formula & case & functional & remark & result \\
\hline
homogeneous gas-phase ligand exchange Ta(N(CH$_{3}$)$_{2}$)5 + SiH$_{2}$Cl$_{2}$ → Ta(N(CH$_{3}$)$_{2}$)4Cl + SiH$_{2}$ClN(CH$_{3}$)$_{2}$ & - & transition-state theory with Eckart tunneling on ωB97M-V//ωB97X-D3(BJ) & not checked against measurements; overstated, as the saddle lies below the reactants & log10 of the reaction probability per collision (100 °C, high-pressure limit) -8.1; log10 of the reaction probability per collision (200 °C, high-pressure limit) -7.9; log10 of the reaction probability per collision (300 °C, high-pressure limit) -7.8; log10 of the reaction probability per collision (400 °C, high-pressure limit) -7.7 \\
4H-SiC & Be-Ti pair (Be$_{Si}$–Ti$_{Si}$), 4H polytype, charge -1, spin 1/2, on the hexagonal site of Si and the quasi-cubic site of Si, about C1 symmetry, nucleus: Ti with 4 C at 1.95 to 2.06 Å, part of the defect, 4.42 Å from the atom with the most spin & PBEsol on HSE06 geometries & not checked against measurements & quadrupole coupling eQVzz/h of ⁴⁷Ti 22.3 MHz \\
diamond-cubic Ge & Al-Bi pair (Al$_{Ge}$–Bi$_{Ge}$), at the measured lattice, charge 0, C3v symmetry, local vibrational mode: the 2nd highest of 2, mainly a stretch of Bi-Al & r²SCAN & - & share of the mode's kinetic energy (on the defect's Al) 0.76; share of the mode's kinetic energy (on a Bi 2.67 Å from the defect's Al) 0.05; share of the mode's kinetic energy (on a Ge 2.42 Å from the defect's Al, the highest in share of 3 such) 0.04; share of the mode's kinetic energy (on a Ge 2.42 Å from the defect's Al, the 2nd highest in share of 3 such) 0.04; share of the mode's kinetic energy (on a Ge 2.42 Å from the defect's Al, the 3rd highest in share of 3 such) 0.04; angle of the motion from a ⟨111⟩ direction (for the defect's Al) 0 degrees \\
the reaction SiBr2N(CH3)2* → SiBrN(CH3)2* + Br* on Si/Ti-terminated C54-TiSi2(131) (axes a < b < c) & - & harmonic transition-state theory on optB88-vdW//rev-vdW-DF2 & the same calculation in rev-vdW-DF2 missed its lab check on barriers; a bond is so stretched that an adsorbate may be little more than its pieces; the path may not begin at the reactant's pose & log10 of the forward rate constant in s⁻¹ (200 °C) 10.9; log10 of the forward rate constant in s⁻¹ (300 °C) 10.9; log10 of the forward rate constant in s⁻¹ (400 °C) 10.9 \\
B diffusion along the coincidence interface of Ru(0001) with N-terminated TiN(111) & surface cell ratio 16:13, misorientation 13.9°, ε1 = 0.3% and ε2 = 0.3% in TiN & RPBE & the same calculation in r2SCAN missed its lab check; an idealized interface & energy of the substitutional B above the most stable state of B there 0.28 eV; energy of the interstitial B above the most stable state of B there 0.00 eV \\
bare MgO(100) surface & C atom (bonded to 3 H and N; one of 4 alike) of intact adsorbed Hf(NEtMe)4, adsorbed at an areal density of 0.71/nm² & r2SCAN ΔSCF on r2SCAN+rVV10 geometries & its lab check passed, but had no case like this & core-level C 1s binding energy (from the vacuum level of the adsorbate-free surface, calibrated to one measured line) 289.91 eV \\
titanium substituted for silicon at the coincidence interface joining the silicon-terminated (111) faces of CoSi$_{2}$ and 3C-SiC & interfacial solute density of one atom per 1.10 nm², 9:13 surface cells in coincidence at 13.9°, SiC side strained by 1.5% and 1.5% & RPBE & not checked against measurements; an idealized interface, with no sites tried inside the SiC & segregation energy from a substitutional site in bulk CoSi2 (negative if bound) (most stable site) -0.58 eV \\
Ge dangling bond with O_3 back-bonding and an added Br, near the GeO$_{2}$-on-Ge(001) interface & depth in a-GeO$_{2}$ = 3.6 Å, relative to interface 2 & HSE & one site in one model & net spin moment (charge state 0) 0.00 μB; length of the Br atom's shortest bond, to Ge (charge state 0) 2.226 Å; intrinsic atomic orbital (IAO) charge of the Br atom (charge state 0) -0.14 e \\
amorphous SiOCN with 11% H (modelled as Si40O40N18C10H14) & reaction Si-C + HCl → Si-Cl + H-C of one molecule with one Si-C bond, at one 1.88 Å bond picked as typical, with the attacked Si bonded to 2 O and 2 C, and the leaving C to 2 H and 2 Si at angles of 106°, 107° and 120° to the bond & r2SCAN on r2SCAN+rVV10 geometries & not checked against measurements; the glass is a bond-switching model & energy of the molecule beside the bond before it reacts (relative to the free gas and the empty glass) -0.20 eV \\
short-circuited W(110)/Pca2_1-ZrO$_{2}$(001)/W(110) heterostructure & 10-cation-layer film, bcc-W strained to the film lattice, abrupt monodomain model, polarization referenced to the cubic fluorite phase & PBEsol on r2SCAN+rVV10 geometries & not checked against measurements & out-of-plane electric field in the film (negative if it opposes the polarization) 1.2 MV/cm \\
hydroxylated α-Al$_{2}$O$_{3}$(0001) (15.3 bridging OH/nm²) & O atom (in C4H10O2Sb; bonded to C and Sb; accepting an H bond from O; one of 2 alike) of the adsorbed product of the step O-H* + Sb(OEt)3 → O-Sb(OEt)2* + EtOH, adsorbed at an areal density of 0.73/nm² & r2SCAN ΔSCF on r2SCAN+rVV10 geometries & its lab check passed, but had no case like this; the product may have lower forms & initial-state part of the O 1s shift (relative to the substrate's own line) 1.22 eV \\
amorphous In-Zn oxide (In:Zn = 1:5) & O atom (bonded to 4 Zn; 3.49 Å from the defect) at interstitial H (charge -1; as a hydroxyl; nearest metals Zn at 2.4 Å, Zn at 2.6 Å, Zn at 2.7 Å, Zn at 2.9 Å and Zn at 3.0 Å) & HSE06 on r2SCAN geometries & such values missed their lab check; a learned potential made the glass; it may ionize in a larger cell; metals trap two of the electrons, and in HSE06 such forms are almost never as stable as charge +1 & quadrupole coupling C_Q of ¹⁷O -1.24 MHz \\
Ga$_{2}$O$_{3}$ (amorphous) & one Ar atom, diffusion bottleneck in a single cell, its center 2.05 Å from the closest atom of the guest-free glass, closest contact d(Ar–Ga) = 2.48 Å & r2SCAN on r2SCAN+rVV10 geometries & not checked against measurements; a learned potential made the glass; bonds of the glass change; one of the path's saddles is unconfirmed, so the barrier may be too low; a lower path may be missing & barrier to permeation (highest point of the easiest path through the glass, relative to the free gas) 4.33 eV; barrier to diffusion (highest point of the easiest path through the glass, relative to the lowest site) 3.28 eV \\
amorphous InGaZnO_x (In/Ga/Zn molar ratio 5/1/6) & H atom (neighbours Zn at 1.64 Å (which has 3 O), In at 2.02 Å (4 O); nearest O at 2.71 and 2.77 Å) at interstitial H (charge -1; as H on metal; nearest metals Zn at 1.6 Å, In at 2.0 Å, In at 3.3 Å, In at 3.3 Å and Zn at 3.4 Å) & HSE06 on r2SCAN geometries & such values missed their lab check, which had only other elements; a learned potential made the glass; usually not the lowest form at this charge & quadrupole coupling C_Q of ²H 0.046 MHz; field-gradient asymmetry η 0.60 \\
C-type Y$_{2}$O$_{3}$ & F-Zr pair (F$_{O}$–Zr$_{Y}$), charge +1, spin 1/2, on the Y site with 6 O at a mean 2.28 Å, about C1 symmetry, nucleus: Zr with 5 O at 2.06 to 2.25 Å, part of the defect and with the most spin & PBEsol on HSE06 geometries & not checked against measurements & quadrupole coupling eQVzz/h of ⁹¹Zr -79.2 MHz \\
surface reaction N$_{2}$O_ads → NO_ads + N_ads on Mo(110) with 1.8 × 10¹⁴ cm⁻² of preadsorbed CH$_{2}$CHCHCH$_{2}$ & slab area 1.12 × 10⁻¹⁴ cm² per cell & harmonic transition-state theory on r2SCAN+rVV10//rev-vdW-DF2 & the same calculation in rev-vdW-DF2 missed its lab check on clean surfaces' barriers; the layer rearranges into a higher form than its reference, and a lower one may exist; an adsorbed state may be short-lived; it may split as it lands; the layer has a lower arrangement that the search missed & log10 of the forward rate constant in s⁻¹ (200 °C) 8.1; log10 of the forward rate constant in s⁻¹ (300 °C) 9.0; log10 of the forward rate constant in s⁻¹ (400 °C) 9.6 \\